Cs3Au2Br [Immm], at 1 GPa
functional: vdW-DF3-opt2
min. optical phonon freq. at Γ (imag. as negative): 18.56 cm-1

Cd3Zn2STe4 [Cm, #8], (010) biaxial strain, ε = -2.4%
functional: PET-MAD-S 1.6 (machine-learned potential)
min. optical phonon freq. at Γ (imag. as negative): 30.89 cm-1

Ca2AsH [P-3m1]
functional: LDA
min. optical phonon freq. at Γ (imag. as negative): -456.5 cm-1

Ba4PoTe3 [Pm-3m, #221], (001) biaxial strain, ε = +1.6%
functional: PBEsol
min. optical phonon freq. at Γ (imag. as negative): 35.98 cm-1
average ε∞: 6.335
static refractive index n(0) averaged over directions: 2.517

BaCaMg2In2 [P-3m1, #164]
functional: PBEsol
min. optical phonon freq. at Γ (imag. as negative): 61.96 cm-1
phonon-limited basal-plane resistivity at 300 K: 38.88 μΩ·cm
ρc (phonon-limited, 300 K): 49.79 μΩ·cm
electron-phonon coupling strength λ: 0.358
electron mean free path at 300 K: 6.261 nm

Mg4TaNbN6 [Cm, #8], under 7.5 GPa
functional: PBEsol
min. optical phonon freq. at Γ (imag. as negative): 137.7 cm-1
average ε∞: 6.538
static refractive index n(0) averaged over directions: 2.557

Zr2AgAl3 [R-3m, #166]
functional: PET-OMat-S (machine-learned potential)
min. optical phonon freq. at Γ (imag. as negative): 110.7 cm-1

InGa3Sb4 [R3m, #160]
functional: LDA
min. optical phonon freq. at Γ (imag. as negative): 31.25 cm-1

monoclinic barium carbonate [P2_1/m, #11], under 12 GPa
functional: PBEsol
min. optical phonon freq. at Γ (imag. as negative): 107.2 cm-1
average ε∞: 3.592
static refractive index n(0) averaged over directions: 1.895
experiment: BaCO3 (aragonite type, Pnma) at ambient pressure: refractive index 1.62 (average over the principal directions)

KNa2POS3 [Cm, #8], under 1 GPa
functional: PBEsol
min. optical phonon freq. at Γ (imag. as negative): 73.96 cm-1
average ε∞: 3.579
static refractive index n(0) averaged over directions: 1.892

LiCo2Si [Fm-3m, #225]
functional: WC
min. optical phonon freq. at Γ (imag. as negative): 259.7 cm-1

strontium dialuminate [C2/c, #15], +2% [010] uniaxial strain, lateral dimensions fixed
functional: r2SCAN
min. optical phonon freq. at Γ (imag. as negative): 100.5 cm-1
average ε∞: 2.652
static refractive index n(0) averaged over directions: 1.629
experiment: unstrained SrAl4O7 (C2/c): refractive index 1.614 (at 589 nm, least principal value)

MoTaAlC [P6_3mc, #186]
functional: PET-OMat-S (machine-learned potential)
min. optical phonon freq. at Γ (imag. as negative): 61.92 cm-1

LaGa2 [I4_1/amd, #141]
functional: PET-MAD-S 1.6 (machine-learned potential)
min. optical phonon freq. at Γ (imag. as negative): -33.21 cm-1

Hg2SSe [Pmn2_1, #31]
functional: r2SCAN
min. optical phonon freq. at Γ (imag. as negative): 14.48 cm-1

NaLi2BiBr6 [R-3]
functional: r2SCAN+D3(BJ)-ATM
min. optical phonon freq. at Γ (imag. as negative): 47.07 cm-1
average ε∞: 3.621
static refractive index n(0) averaged over directions: 1.903
optical anisotropy Δn (ne − no): -0.164

In3GaSe3S [R3m, #160], sheared by +4.5% between the [1-100] and [0001] axes
functional: r2SCAN+D3(BJ)
min. optical phonon freq. at Γ (imag. as negative): 11.78 cm-1

SrCuO6I [P312, #149], +1.5% [1-100] uniaxial strain, lateral dimensions fixed
functional: SevenNet-0+D3(BJ) (machine-learned potential)
min. optical phonon freq. at Γ (imag. as negative): 107.9 cm-1

CaMgLa2 [Fm-3m]
functional: HSE06
min. optical phonon freq. at Γ (imag. as negative): 99.18 cm-1

InAl3Sb2As2 [R3m, #160]
functional: PBEsol
min. optical phonon freq. at Γ (imag. as negative): 37.33 cm-1

HfGaAl2 [P4/mmm, #123]
functional: PBEsol
min. optical phonon freq. at Γ (imag. as negative): 123.0 cm-1
phonon-limited basal-plane resistivity at 300 K: 9.766 μΩ·cm
ρc (phonon-limited, 300 K): 9.601 μΩ·cm
electron-phonon coupling strength λ: 0.447
electron mean free path at 300 K: 9.387 nm

BeCu2Cl4 [I-42m, #121], under 16 GPa
functional: PBEsol
min. optical phonon freq. at Γ (imag. as negative): 46.50 cm-1

Mo2Si [I4/mcm, #140], sheared by +3.6% between the [100] and [001] axes
functional: PBEsol
min. optical phonon freq. at Γ (imag. as negative): 139.9 cm-1

Au2ZnSiS4 [I-42m]
functional: PET-OMAD-S (machine-learned potential)
min. optical phonon freq. at Γ (imag. as negative): -27.22 cm-1